First-principles data

A N dopant on an As site (N_As) (4-fold site) in AlB4P3As2 (No. 160) (1-in-14 replacement) was studied in GW (G0W0@r2SCAN), where its calculated widest gap near the Fermi level equals 0.808 eV and its calculated gap between filled and empty levels equals 0.808 eV. Within GGA-PBEsol, Fr2Li2ZnHgSe4 (C222) is found to have a bulk modulus of 27 GPa. Within r2SCAN-L, NbTaTi4Cr2N8 (No. 12) is found to have a net magnetic moment of 0.25 μB per atom. Within rev-vdW-DF2, Hg6S5Te (No. 5) (remark: doubtful: two programs disagree under rev-vdW-DF2) is found to have a calculated widest gap near the Fermi level of 0.534 eV and a calculated gap between filled and empty levels of 0.534 eV. Within EV93, KH4MnO2Cl3 (No. 2) is found to have a largest spin moment on one atom of 4.508 μB. Within vdW-DF-C09, CuSr2SO2 (No. 71) is found to have a volume of 17.5 Å³ per atom. Within TASK, a (110)-oriented surface of aluminum vanadate (AlVO4) (No. 63) (film thickness 9.1 Å) is found to have a calculated smallest direct gap of 1.861 eV. Within r²SCAN, a Pd3S2(0001) slab (No. 155) (film thickness 10.3 Å) is found to have a mean distance to the nearest neighbour of 2.307 Å, a distance between the film's outermost nuclei of 9.959 Å and a shortest distance between two atoms of 2.262 Å. Within GGA-PBEsol, the (010) surface of TaMo (C2/m) (6.8 Å film) is found to have a surface energy of 3.07 J/m². Pb2ZnSnTe4 (P4/mmm) was studied in r²SCAN, where its volume equals 31.8 Å³ per atom. Within DFT-LDA, a Ni dopant on a Co site (Ni_Co) in delafossite CoPtO2 (Ni doping level: 25%) (remark: doubtful) is found to have a density of states within about 0.4 eV of the Fermi level of 0.402 states/eV per atom. a PtNaCsAs2(100) slab (No. 63) (film thickness 13.6 Å) was studied in r²SCAN, where its calculated band gap equals 0.56 eV. Within optB88-vdW, ScRhIn5 (P4/mmm) is found to have a density of states within about 0.4 eV of the Fermi level of 0.370 states/eV per atom. An As dopant on a Bi site (As_Bi) in BiSc2S (No. 166) (1-in-7 replacement) was studied in HISS, where its density of states within about 0.4 eV of the Fermi level equals 0.344 states/eV per atom. Within v2-sregTM, a S dopant on a B site (S_B) (9-fold site) in Ti3B4 (No. 12) (1-in-20 replacement) is found to have a density of states within about 0.4 eV of the Fermi level of 0.325 states/eV per atom. Within r2SCAN-L, a neutral vanadium monovacancy (v_V) in V3P (No. 223) (supercell size: 32 atoms) (remark: doubtful: the average over energy may be far from the value at the Fermi level itself, and can even change the other way) is found to have a density of states within about 0.4 eV of the Fermi level of 0.735 states/eV per atom. Within LDA+SOC, 1T-tungsten diselenide (No. 164) is found to have a density of states within about 0.4 eV of the Fermi level of 0.458 states/eV per atom. Within r²SCAN, Zr3C2N (No. 164) is found to have a volume of 12.8 Å³ per atom. ordered Sn0.0625Si0.4375Ge0.5 (No. 156) was studied in SevenNet-0 (machine-learned potential), where its formation energy equals 0.01 eV per atom. A (111)-oriented film of niobium (Nb) (approximately 11 Å thick) was studied in HSE, where its density of states within about 0.2 eV of the Fermi level equals 0.544 states/eV per atom. Within GGA-PBEsol, the (10-10) surface of Mn2Ge (P63/mmc) (10.7 Å film) is found to have a mean distance to the nearest neighbour of 2.414 Å, a distance between the film's outermost nuclei of 9.792 Å and a shortest distance between two atoms of 2.342 Å. AuCuSn3 (P-1) was studied in PET-OMat-S (machine-learned potential), where its volume equals 22.2 Å³ per atom. A neutral Zn monovacancy (V_Zn) (next to 2 Co and 8 Zn) in Zn11CoMg (No. 2) (supercell size: 26 atoms) was studied in GGA-PBEsol, where its density of states within about 0.4 eV of the Fermi level equals 0.351 states/eV per atom. Within HISS, Zn2NiPd3 (No. 65) is found to have a calculated band gap of 0.00 eV. an In4Ag(110) slab (No. 87) (film thickness 9.8 Å) was studied in HSE (remark: doubtful: the cells may differ in a second way, such as a distortion that only some of them made, so their differences needn't come from the stated change), where its work function equals 3.86 eV. Neutral interstitial Zn (Zn_i) in ZnPt2CaSi (No. 129) (supercell size: 30 atoms) was studied in r²SCAN, where its largest shift of a host atom equals 0.672 Å. Within GGA-PBEsol, a Cr dopant on a Ge site (Cr_Ge) in rhombohedral germanium telluride (Cr doping level: 12.5%) is found to have a net spin moment of the cell of 4 μB and a largest spin moment on one atom of 3.650 μB. Within r²SCAN, an Al3NiMn2(110) slab (No. 123) (film thickness 7.8 Å) is found to have a mean distance to the nearest neighbour of 2.527 Å, a distance between the film's outermost nuclei of 6.069 Å and a shortest distance between two atoms of 2.380 Å. Within rVV10, ordered ZrS0.5Se1.5 (No. 31) (remark: without LO-TO splitting) is found to have a highest zone-center phonon frequency of 294 cm⁻¹. a RhWV2(110) slab (No. 123) (film thickness 8.6 Å) was studied in HISS+SOC, where its density of states within about 0.2 eV of the Fermi level equals 0.505 states/eV per atom. Within HSE12, a MoTi2Ge6(001) slab (No. 21) (film thickness 13.4 Å) is found to have a calculated band gap of 0.00 eV. Within r²SCAN, Cu2Pd3Ni3Pt4 (No. 139) (remark: doubtful) is found to have a net magnetic moment of 0.36 μB per atom.